Calculated properties

an unsupported (0001) nanosheet of 6 cation layers taken from the wurtzite polymorph of ZnO (P6_3mc) (2 by 2 cell, the positive face taking up 1 Cl⁻ and the negative face the same number of H⁺ for every 36 Å²) was studied in r2SCAN+rVV10 (remark: not checked against measurements; unsure, as the film's gap is nearly or fully closed in r2SCAN+rVV10; sensitive to the arrangement of H), where its ΔE_vac (P+ surface minus P− surface) equals -1.85 eV.